{"formula": "CdHgTeS", "sg": "#9", "xc": "B3PW91", "remark": "doubtful: it includes the strain energy of another functional's geometry", "mixing energy relative to CdHgS2 and CdHgTe2 in the I-42d structure [meV atom⁻¹]": 20.08}